First-principles data

According to SevenNet-l3i5 (machine-learned potential), Sc4SiO8 (C2/m, no. 12) (remark: without LO-TO splitting) has a highest Γ-point phonon frequency of 856 cm-1.

According to GGA-PBEsol, La6Sb3Se2S (C2/m, no. 12) (remark: without LO-TO splitting) has a highest Γ-point phonon frequency of 199 cm-1.

At the HSE level, Ta3Ni (Pm-3n, no. 223) (remark: without LO-TO splitting) shows a highest Γ-point phonon frequency of 283 cm-1.

At the GGA-PBEsol level, TaAgPtZn (I-4m2, no. 119) (remark: without LO-TO splitting) shows a highest Γ-point phonon frequency of 174 cm-1.

At the PET-MAD-S 1.6 (machine-learned potential) level, MgGeN2 (R3m, no. 160) (-0.5% uniaxial strain along [0001]) (remark: without LO-TO splitting) shows a highest Γ-point phonon frequency of 859 cm-1.

At the HSE level, L12 Ni3Ga (remark: without LO-TO splitting) shows a highest Γ-point phonon frequency of 290 cm-1.

At the MACE-MPA-0 (machine-learned potential) level, stannite-type Cu2HgSnTe4 (+1.5% shear strain between [110] and [001]) (remark: without LO-TO splitting) shows a highest Γ-point phonon frequency of 166 cm-1.

At the GGA-PBEsol level, Au3Cu (I4/mmm, no. 139) (+1.2% biaxial strain in the (100) plane) (remark: without LO-TO splitting) shows a highest Γ-point phonon frequency of 163 cm-1.